First-principles data

Calculations on AlCo₄GaGeIn (Pmm2, no. 25) with PBEsol+SOC yield a D(E) averaged from about 0.4 eV below to about 0.4 eV above EF of 0.603 states/eV per atom, a largest atomic spin magnetic moment of 0.604 μ_B and a largest orbital moment magnitude on any atom of 0.030 μ_B.
With vdW-DF3-opt2, we obtain for Al₂AsGa₂N₃ (Cm, no. 8) a D(E) averaged from about 0.4 eV below to about 0.4 eV above EF of 0.056 states/eV per atom.